DFT results

1. a-InGaZnO4, In atom (bonded to 4 O; to 5 O without the defect; 2.46 Å from the defect) at an O vacancy (charge +2; the missing O was bonded to 2 In and 1 Ga; nearest metals Ga at 2.1 Å, In at 2.5 Å, In at 2.5 Å, Ga at 2.6 Å and Ga at 3.3 Å): r²SCAN (remark: such values missed their lab check, which had only other elements; a learned potential made the glass) nuclear quadrupole interaction constant C_Q(¹¹⁵In) -173 MHz, ηQ 0.27